Simulation summary

crystal, system, method, remark, shortest Al–Al bond [Å], maximum bond distance r_max(Al–Al) [Å], Al–Br bond length to the adsorbate [Å]
uncovered (111) face of aluminum, "surface Al atom (bonded to 6 Al, and to Br of the adsorbate; 0.3 Å above the adsorbate-free surface's top heavy atom) beside reacted HBr (split into Br (on Al) and H (on Al)), coverage 0.91 per nm²", r²SCAN+rVV10, other products may be lower, 2.84, 2.86, 2.37